Computed values

Task: estimate the PBEsol result for Ru3Si3VZr2 in Amm2, orthorhombic.
Answer: net magnetic moment μ 0.1 μB/atom